{"formula": "zinc-blende Si0.5Ge0.5", "case": "Nb_{Si}, alloy with ordered site occupancies, energetically preferred defect structure taken separately for each charge", "xc": "DD-r2SCAN", "remark": "not checked against measurements", "isotropic elastic dipole in charge state -1 with the Fermi level at the VBM (positive for lattice expansion) [eV]": 6.2}
{"formula": "monoclinic ZrO2", "sg": "P21/c", "case": "N_{O}-Y_{Zr} pair, charge +1, spin 1/2, on the O site with 3 Zr at a mean 2.09 Å, about C1 symmetry, nucleus: Zr with 6 O at 2.07 to 2.28 Å and 1 N at 2.28 Å, 2.28 Å from the atom with the most spin", "xc": "DFT-HSE06", "remark": "the isotropic part is numerically unsure by about 3 MHz; the isotropic part lacks core polarization", "smallest-magnitude principal value of the ⁹¹Zr hyperfine tensor [MHz]": 9.09, "A(⁹¹Zr) principal value (middle in magnitude) [MHz]": 9.49, "largest-magnitude principal value of the ⁹¹Zr hyperfine tensor [MHz]": 11.3}
{"formula": "a shorted capacitor of wurtzite Al0.86B0.14N (0001) between Nb-ended NbN(111) electrodes", "case": "8 cation planes thick, ordered alloy with zigzag chains of the rarer cation, rock-salt NbN strained to fit the film, single domain", "xc": "PBEsol on r2SCAN+rVV10 geometries", "remark": "the same calculation in r2SCAN+rVV10 missed its lab check; an electrode reconstructed; an interface reacted; includes any change in the interface's bonding", "Φn(P away from electrode) − Φn(P toward electrode) [eV]": -0.39}
{"formula": "Al2O3 (amorphous, 7.2 surface OH per nm²)", "case": "C atom (in a molecule with no bond to the surface; bonded to 2 H and 2 C; one of 2 alike) of intact adsorbed (benzene)(1,3-cyclohexadiene)ruthenium, θ = 0.90 nm⁻²", "xc": "r2SCAN ΔSCF on r2SCAN+rVV10 geometries", "remark": "not checked against measurements; one small patch, and a learned potential made the glass; the surface is metastable, as it has a lower form", "core-level C 1s binding-energy shift (relative to C bonded to 2 H and 2 C in gaseous Ru(C6H6)(chd)) [eV]": -0.45, "initial-state part of the C 1s shift (relative to C bonded to 2 H and 2 C in gaseous Ru(C6H6)(chd)) [eV]": 0.21, "final-state (screening) part of the C 1s shift (relative to C bonded to 2 H and 2 C in gaseous Ru(C6H6)(chd)) [eV]": -0.66}
{"formula": "gas-phase dissociative ionization e⁻ + Sc(tBu)Cl2 → Sc(tBu)Cl + Cl⁺ + 2 e⁻", "xc": "CCSD(T)//ωB97X-D3(BJ)", "remark": "not checked against measurements", "thermochemical threshold at 0 K [eV]": 18.34}
{"formula": "non-crystalline In-Ga oxide of metal composition In:Ga = 1:2", "case": "O atom (bonded to 1 In and 2 Ga; 3.92 Å from the defect) at an O vacancy holding one H (charge -1; as H on metal; the missing O was bonded to 2 In and 1 Ga; nearest metals In at 1.9 Å, In at 1.9 Å, Ga at 1.9 Å, In at 3.3 Å and Ga at 3.5 Å)", "xc": "HSE06 on r2SCAN geometries", "remark": "such values missed their lab check; a learned potential made the glass; metals trap two of the electrons, and in HSE06 such forms are almost never as stable as charge +1", "electric quadrupole coupling constant C_Q of the O-17 nucleus [MHz]": 5.16}
{"formula": "α-cristobalite SiO2(101) surface with 4.9 single silanol groups/nm²", "case": "reaction OH* + NH3 → NH2* + H2O (surface group's replacement), A_cell = 1.63 nm²", "xc": "RPBE//r2SCAN+rVV10", "remark": "not checked against measurements; a higher saddle may lie on the way", "reaction barrier with respect to the adsorbed initial state [eV]": 2.09, "relative energy of the TS (separated reactants = 0) [eV]": 1.66, "reverse activation barrier Ea,r with respect to the adsorbed products [eV]": 1.59}
{"formula": "Si2H6* → 2 SiH3* reaction on silicon-terminated NiSi2(111) carrying a 1.7 nm⁻² PF3 precoverage", "case": "slab cell with a surface area of 1.15 nm²", "xc": "harmonic transition-state theory on r2SCAN+rVV10//rev-vdW-DF2", "remark": "the same calculation in rev-vdW-DF2 missed its lab check on clean surfaces' barriers; an adsorbed state may be short-lived; only an estimate, as no saddle converged", "log10 of the reverse rate coefficient in s⁻¹ per surface site at 300 °C, for unit coverages of the reacting species": -6.0}
{"formula": "Si–N bond cleavage in Si(CH3)3-NHSiH3 (SiCN cluster model) by HF with HCl in aqueous solution", "case": "3 additional explicit water molecules, 1 M preassociated etchant, direct pathway without adduct formation", "xc": "LC-ωPBE-D3(BJ)/SMD//B3LYP-D4", "remark": "this method missed its lab check", "Gibbs free energy of the reactant complex relative to the separated reactants at 25 °C [kJ mol⁻¹]": -18.7, "free-energy barrier from the separated reactants at 25 °C for forming Si–F and breaking Si–N with 2 H transfers [kJ mol⁻¹]": 21.3, "Gibbs energy ΔG of the post-reactive complex relative to the reactants at infinite separation (25 °C) [kJ mol⁻¹]": -57.5}
{"formula": "Pt(111), with a quarter layer of O in fcc hollows (2×2)", "case": "C atom (in C9H9O3Ru; bonded to 2 H, C and Ru; C-C 1.43 Å, C-Ru 2.18 Å) of the adsorbed product of the step Ru(dmbd)(CO)3 → C9H9O3Ru* + H* (Ru(dmbd)(CO)3 dissociates at a C-H bond of one of the diene's methyls; dmbd = 2,3-dimethylbutadiene), coverage 0.94 per nm²", "xc": "PBEsol ΔSCF on r2SCAN+rVV10 geometries", "remark": "its lab check passed, but had no case like this; the program warned about the relaxation's electronic state; the product may have lower forms", "BE(C 1s) relative to the Fermi edge with single-line experimental calibration [eV]": 283.89}
{"formula": "cluster of 4 palladium atoms on the tungsten (110) surface with half a monolayer of oxygen ordered (2×1) in threefold hollow sites", "xc": "r2SCAN+rVV10", "remark": "this method missed its lab check; reactions weren't searched for, so a lower one may exist", "energy of the configuration with broken surface bonds relative to the lowest-energy intact one [eV]": -1.65}
{"formula": "decomposition of surface-bound CCCH2CH2CH(O)CO to surface-bound CCCH2CH2CH(C)O and oxygen adatom on Ir(100)", "xc": "r2SCAN+rVV10//rev-vdW-DF2", "remark": "not checked against measurements", "ΔrE for separately adsorbed species [eV]": 0.11}
{"formula": "Si–O bond cleavage in Si(OSiH3)(OH)2-OH (SiO2 cluster model) by HF with H3PO4 in aqueous solution", "case": "microsolvated by 3 additional H2O, c(preassociated etchant) = 1 mol/L, associative path", "xc": "LC-ωPBE-D3(BJ)/SMD//B3LYP-D4", "remark": "this method missed its lab check", "Gibbs free energy barrier at 25 °C (largest rise from the reactants or any preceding minimum) [kJ mol⁻¹]": 58.2, "log10 of the Eyring rate constant per bond (s⁻¹) at 25 °C and 1 M preassociated etchant": 2.6}
{"formula": "adsorbate-free 4H-SiC(11-20) surface", "case": "Cl atom (in BCl2; bonded to B) of reacted BCl3 (split into BCl2 (on C and Si) and Cl (on Si)), θ = 0.93 nm⁻²", "xc": "PBEsol ΔSCF on r2SCAN+rVV10 geometries", "remark": "its lab check passed, but had no case like this; other products may be lower; less sure, as electrons probably drifted into a level that the hole pulls down", "Cl 2p3/2 BE (vs. E_vac of the adsorbate-free surface, one-point calibration to experiment) [eV]": 205.59}
{"formula": "otherwise Cl-covered Si(001)-2×1", "case": "reaction GeH3SiH3(g) → GeH2SiH3* + H* (dissociative adsorption) at the two atoms of one dimer (bare Si and bare Si), 2.36 nm² cell", "xc": "rev-vdW-DF2//r2SCAN+rVV10", "remark": "r2SCAN+rVV10 missed its lab check on barriers", "reaction barrier with respect to the adsorbed initial state [eV]": 0.33, "relative energy of the TS (separated reactants = 0) [eV]": -0.48, "reverse barrier [eV]": 1.93}
{"formula": "c-BN", "case": "C_{N}-S_{N} pair, charge +1, spin 1/2, about Cs symmetry, nucleus: S with 4 B at 1.79 to 1.81 Å, part of the defect, 2.5 Å from the atom with the most spin", "xc": "r2SCAN on HSE06 geometries", "quadrupole coupling constant (QCC) eQV_zz/h for sulfur-33 [MHz]": -6.04, "N↑ − N↓ in the atom's Voronoi cell [electrons]": 0.086}
{"formula": "short-circuited Ir(111)/Hf0.5Zr0.5O2(111)/Ir(111) capacitor with the film in the ferroelectric Pca2_1 phase", "case": "6 cation planes thick, ordered alloy, fcc Ir strained to fit the film, abrupt single-domain model, polarization counted from cubic fluorite, with 1/2 O removed and 1/2 F added for each outermost cation at its top interface, polarized away from the top interface, at the interface that the polarization points toward", "xc": "r2SCAN+rVV10", "remark": "not checked against measurements", "density of atomic contacts across the interface between film-side O and electrode-side Ir [per nm²]": 6.6, "minimum O(film)–Ir(electrode) interatomic distance d_min [angstrom]": 2.03, "average O(film)–Ir(electrode) contact distance [angstrom]": 2.09, "density of atomic contacts across the interface between film-side Zr and electrode-side Ir [per nm²]": 15.5, "minimum Zr(film)–Ir(electrode) interatomic distance d_min [angstrom]": 2.86, "average Zr(film)–Ir(electrode) contact distance [angstrom]": 3.31}
{"formula": "o-HfO2", "sg": "Pca21", "case": "N_{O}-Sr_{Hf} pair, charge 0, spin 1/2, on the O site with 3 Hf at a mean 2.10 Å, about C1 symmetry, nucleus: Hf with 7 O at 1.99 to 2.66 Å and 1 N at 2.17 Å, 2.17 Å from the atom with the most spin", "xc": "DFT-HSE06", "remark": "the electron may be partly the host's own; the isotropic part lacks core polarization", "A_iso(¹⁷⁷Hf) [MHz]": -15.8, "dipolar ¹⁷⁷Hf hyperfine coupling constant T (A∥ = a_iso + 2T) [MHz]": 0.94}
{"formula": "the gas-phase ion-pair formation e⁻ + HfCl(NMe2)2 → HfCl(NMe2)⁻ + NMe2⁺ (rearranged) + e⁻", "xc": "PBE0-D3(BJ)//ωB97X-D3(BJ)", "remark": "not checked against measurements", "thermochemical threshold at 0 K [eV]": 9.19}
{"formula": "PtAl2", "sg": "Fm-3m", "case": "CaF2-type, under uniaxial tensile stress along [211]", "xc": "RPBE", "remark": "not checked against measurements; in r2SCAN an instability sets in before the peak", "engineering strain corresponding to the ideal tensile strength [%]": 7.8}
{"formula": "ZrSiO4", "sg": "I41/amd", "case": "interstitial C", "xc": "r2SCAN with HSE06 band edges", "remark": "a lower state may be missing", "most positive stable charge state [e]": 4, "lowest stable net charge [e]": -2}
{"formula": "Si-doped tetragonal Hf0.25Zr0.75O2 (P42/nmc) with 6.25% of the cation sites substituted", "case": "σ = 0, single SQS configuration, Zr23Hf7Si2O64", "xc": "DFT-PBEsol", "remark": "not checked against measurements; the tetragonal cell is distorted, and is tetragonal only on average", "average high-frequency dielectric constant ε∞": 5.34}
{"formula": "WF6 on GaN(10-10) where each outermost Ga holds one NH2 and each outermost N holds one H", "case": "not dissociated, surface concentration 1.01E14 cm-2", "xc": "HSE06-D3//r2SCAN+rVV10", "remark": "not checked against measurements; a bond of the surface opens", "energy of adsorption, negative when adsorption is favorable [eV]": -1.61}
{"formula": "gaseous InBr3(thf)", "case": "name: tribromo(tetrahydrofuran)indium", "xc": "G0W0@ωB97X-D3(BJ)//ωB97X-D3(BJ)", "vertical ionization energy from occupied level 1 (counted from the HOMO, degenerate levels as one) [eV]": 10.4}